First-principles data

formula; case; theory; remark; shortest O-Hf bond length between adsorbate and surface [Å]; minimum H···O distance of the O–H···O hydrogen bonds donated by the adsorbate [Å]; largest Δd(O-H) on adsorption [Å]
H2O adsorbed on a clean amorphous HfO2 surface; not dissociated, surface concentration 0.84E14 cm-2; r2SCAN+rVV10; "one small patch, and a learned potential made the glass; at best metastable, as a reacted form is lower in r2SCAN+rVV10"; 2.19; 1.52; 0.076